First-principles data

According to DFT (r2SCAN), a complex of an O vacancy and In on the Hf site in baddeleyite-type hafnium dioxide (charge state -1, at the O site coordinated by 3 Hf at 2.04–2.14 Å) (remark: such values missed their lab check) has an initial-state O 1s core-level shift ΔE_B with respect to the perfect crystal for the atom at 2.4 Å from the defect centre of -0.46 eV, an initial-state O 1s core-level shift ΔE_B with respect to the perfect crystal for the atom at 2.5 Å from the defect centre of -0.46 eV, an initial-state O 1s core-level shift ΔE_B with respect to the perfect crystal for the atom at 2.6 Å from the defect centre of -0.30 eV, an initial-state O 1s core-level shift ΔE_B with respect to the perfect crystal for the atom at 2.7 Å from the defect centre of -0.44 eV, an initial-state O 1s core-level shift ΔE_B with respect to the perfect crystal for the atom at 2.9 Å from the defect centre of -0.01 eV and an initial-state ΔBE(O 1s) w.r.t. perfect crystal (one atom at r = 3.0 Å from defect center, 3rd highest value of 3 site types at this r) of -0.10 eV.
At the DFT (r2SCAN) level, As on the O site in low quartz (silicon(IV) oxide) (defect charge of -1) (remark: such values missed their lab check) shows an initial-state O 1s core-level shift ΔE_B with respect to the perfect crystal for the atom at 3.2 Å from the defect centre of -0.99 eV, a ΔE_B(O 1s) relative to the perfect crystal (initial state, mean of 2 atoms 3.3 Å from the defect centre) of -1.19 eV, an initial-state O 1s ΔBE referenced to the defect-free host (1 atom, distance to defect center 3.4 Å, algebraic minimum over 2 nonequivalent sites at that distance) of -0.97 eV, an O 1s BE shift vs. defect-free bulk in the initial-state approximation (single atom 3.4 Å from the defect centre, higher-valued of 2 environments at this distance) of -0.77 eV and an initial-state O 1s core-level shift ΔE_B with respect to the perfect crystal for the atom at 4.7 Å from the defect centre of -1.01 eV.